1. Sr3Ca3SiS8 in R-3m: DFT (PBEsol) volume per atom 24.8 Å^3/atom
2. Ca2Ge3O8 in C2/m: HSE06+BSE refractive index at 589 nm including excitonic effects 1.926
3. SnTe2 in P-3m1: HSE06 hybrid DFT D(E) averaged from about 0.2 eV below to about 0.2 eV above E_F 0.530 states/eV per atom, average v_F 8.800 10⁵ m/s
4. AlCoRhNi in Pmmm: PBEsol+SOC total magnetic moment per atom 0.50 μB/atom
5. BaCaGe2O6 in Fm-3m: rigid-ion Morse (force field) frequency of the lowest Γ-point optical mode (negative values denote imaginary frequencies) 136.3 cm^-1
6. In2GaAl2N5 in R3m, +2% uniaxial strain along [1-100]: r2SCAN meta-GGA (remark: without LO-TO splitting) top zone-centre optical mode 830 cm^-1
7. Cs2Al2As2S in C2/m, at 8 GPa: rMS-RPBEl theoretical band gap 1.71 eV
8. CuAg in P6/mmm: r2SCAN meta-GGA enthalpy of formation 0.24 eV/atom
9. BeZn3Cd2S4Se2 in P1: DFT (PBEsol) ε(0) 9.7
10. MgCdSi2Sb2As2 in C2: DFT (PBEsol) S-wave velocity of the polycrystalline material 2.309 km s⁻¹, Debye temperature from elastic constants 257.8 K
11. YCuOTe in P4/nmm, pressure: 5 GPa: Hartree-Fock frequency of the lowest Γ-point optical mode (negative values denote imaginary frequencies) 56.33 cm^-1
12. WOBr3 in C2/m, [100] axis strained uniaxially by -2%: OFR2 D(E) averaged from about 0.2 eV below to about 0.2 eV above E_F 0.920 states/eV per atom
13. BaAs2 (barium arsenide) in C2/c: r2SCAN meta-GGA (remark: without LO-TO splitting) top zone-centre optical mode 146 cm^-1
14. InGa2Al2N5 (indium gallium aluminum nitride) in Cm: GW (G0W0@HSE06) theoretical direct band gap 3.259 eV
15. V-Rh compound VRh in Pm-3m: optPBE-vdW total magnetic moment per atom 0.84 μB/atom
16. Ba-Pt-In compound BaPtIn3 in I4mm: r2SCAN meta-GGA enthalpy of formation -0.69 eV/atom